Calculated properties

A C atom (in C2H5Al; bonded to 2 H and Al) of the adsorbed product of the step O-AlMe2* + H → O-AlMe(CH2)* + H2 (earlier: AlMe3 monomer binds at O-H and loses Me as CH4) on (101) face of alpha-cristobalite SiO₂ carrying 4.9 hydroxyls per square nanometre as single silanols (areal coverage of 0.61 per square nanometer) was studied in r2SCAN ΔSCF on r2SCAN+rVV10 geometries (remark: its lab check passed, but had no case like this; the product may have lower forms; less sure, as electrons probably drifted into a level that the hole pulls down; about the mean of a spin-split line), where its C 1s XPS binding energy referred to the vacuum level of the surface before adsorption and calibrated to a single measured peak equals 289.74 eV.
Within r2SCAN ΔSCF on r2SCAN+rVV10 geometries, a C atom (in C12H13Ru; bonded to H, 2 C and Ru; C-C 1.42 to 1.46 Å, C-Ru 2.39 Å; one of 6 alike) of reacted (benzene)(1,3-cyclohexadiene)ruthenium (split into C12H13Ru (on Ru) and H (on Ru)) on clean Ru(0001) (areal coverage of 0.99 per square nanometer) (remark: its lab check passed, but had no case like this; other products may be lower) is found to have a C 1s core-electron binding energy (CEBE) from E_F on a scale anchored to one measured line of 284.20 eV.